DFT results

crystal	system	method	remark	distance from N to the nearest host atom [Å]	coordination number of N
single N atom inserted into amorphous W2C	in the deepest energy well of each simulation box, averaged over boxes	r2SCAN	a most stable site has a host atom moved to another place, and a lower one may have been missed; a learned potential made the glass	2.02	5